Simulation summary

formula  symmetry  functional  remark  result
Zr2C  P-31m, trigonal  PET-OMat-S (machine-learned potential)  without LO-TO splitting  highest phonon wavenumber at q = 0 (without LO–TO splitting) 560 1/cm
AlNb2Sb3  P-4m2, tetragonal  r²SCAN  doubtful  300 K lattice-scattering resistivity in the basal plane 35.14 micro-ohm cm; 300 K lattice-scattering resistivity along c 64.29 micro-ohm cm; electron-phonon coupling strength λ 0.115; conduction-electron mean free path at 300 K 15.45 nm